Computed values

Compound & Space group & Method & Result & measured \\
\hline
AuGe$_2$InN$_4$ & #82 & GGA-PBEsol & lattice constant a 4.816 Å; lattice constant c 8.875 Å & - \\
O$_2$RbSc & #194 & GGA-PBE & lattice constant a 3.279 Å; lattice constant c 12.87 Å; density 4.504 g/cm³; mean distance to the nearest neighbour 2.348 Å; shortest distance between two atoms 2.179 Å & a = 3.25, c = 12.79 Å (β, X-ray diffraction) \\
CoNiGeSi & P21/m & GGA-PBEsol & lattice constant a 5.258 Å; lattice constant b 3.204 Å; lattice constant c 5.842 Å; density 7.369 g/cm³; mean distance to the nearest neighbour 2.285 Å; β of the conventional cell 90.17 ° & - \\
Ge$_3$Si & #156 & GGA-PBEsol & lattice constant a 3.960 Å; lattice constant c 19.59 Å & - \\